Calculated properties

When an interstitial F atom in cubic CoSi₂ (space group Fm3̄m, cubic) (lowest-energy site, F coordinated by 2 Si, host Co atoms relaxed off their lattice sites) is calculated with DFT-r2SCAN, the minimum F-Si distance is 1.87 angstrom and the off-center displacement of F from the vacancy at the nearest ideal Co site is 0.92 angstrom.